Calculated properties

Calculations on the W_Mo-H_i pair in Mo (molybdenum) in No. 229 (supercell of 108 sites, pair distance 2.88 Å, 2 shared host neighbours, H with 4 neighbouring Mo) with r2SCAN (remark: not checked against measurements) yield a pair binding energy (positive when binding is favorable) of -0.015 eV.
With r2SCAN, we obtain for the Ta_Ru-N_i pair in Ru (ruthenium) in No. 194 (supercell of 96 sites, pair distance 2.05 Å, 4 shared host neighbours, N with 5 neighbouring Ru) (remark: not checked against measurements) a pair binding energy (positive when binding is favorable) of 0.586 eV.
With RPBE on rescaled r²SCAN geometries, we obtain for the Ta-S pair (Ta on Cu's site and S on Cu's site) in Cu in Fm-3m (108-site supercell, 4.56 Å apart, on lattice sites 4.37 Å apart, sharing 2 host neighbours) (remark: the same calculation in r2SCAN missed its lab check on indium's pairs in Cu and Ag; the interaction reaches far, so further shells and periodic images may matter) a pair binding energy (positive when binding is favorable) of 0.080 eV.